Computed values

Formula, Case, Theory, Remark, Result
amorphous HfO2 with 6.7 OH/nm², "(cyclopentadienyl)tris(dimethylamido)zirconium adsorbed on a full inhibitor layer of aniline (bound by aniline + OH* → C6H6N* + H2O; 4.2 per nm²), in-plane cell area 1.19 nm²", transition-state theory on ωB97M-V//r2SCAN+rVV10, not checked against measurements; one patch of a glass that a learned potential made; with estimated vibrations, Arrhenius activation energy of molecular desorption (250 °C) 0.75 eV; log10 of the rate constant of molecular desorption in s⁻¹ (150 °C) 10.1; log10 of the rate constant of molecular desorption in s⁻¹ (250 °C) 11.8; log10 of the rate constant of molecular desorption in s⁻¹ (350 °C) 12.9
bare tungsten(110), "reaction HfCl4 → HfCl3* + Cl* at a full inhibitor layer of octylphosphonic acid (bound by OctPO3H2 → PC8H18O3* + ½ H2; 5.4 per nm²), in-plane cell area 1.48 nm²", r2SCAN+rVV10, "not checked against measurements; includes a rearrangement of the surface; other bonds change too; the inhibitors move aside, over an unknown barrier", reaction energy (from the separated reactants to the adsorbed products) -0.26 eV
amorphous SiO2 with 4.1 OH/nm², "reaction O-H* + HfCl4 → O-HfCl3* + HCl at a full inhibitor layer of (dimethylamino)dimethyl(octyl)silane (bound by SiMe2(nOct)(NMe2) + H* → SiC10H23* + C2H7N; 2.8 per nm²), less one molecule per cell,, in-plane cell area 1.45 nm²", HSE06-D3(BJ)//r2SCAN+rVV10, not checked against measurements; one patch of a glass that a learned potential made; the reference layer relaxed to a lower form; the slab has a lower form, reaction energy (from the separated reactants to the adsorbed products) -0.27 eV
bare Ru(0001), "reaction Ru(EtCp)2 → C14H17Ru* + H* (by C-H scission; Ru(EtCp)2 = bis(ethylcyclopentadienyl)ruthenium) at a full inhibitor layer of FC6H4NH2 (bound by FC6H4NH2 → C6H5NF* + ½ H2; 2.5 per nm²), 1.57 nm² cell, gas at 10 Pa", transition-state theory on optB88-vdW//r2SCAN+rVV10, not checked against measurements; with estimated vibrations, Arrhenius activation energy of the reaction from the adsorbed state (250 °C) 1.10 eV; log10 of the rate constant of the reaction from the adsorbed state in s⁻¹ (250 °C) 2.2; log10 of the reverse rate constant in s⁻¹ (250 °C) 6.5; log10 of the reaction probability per collision (250 °C) -7.4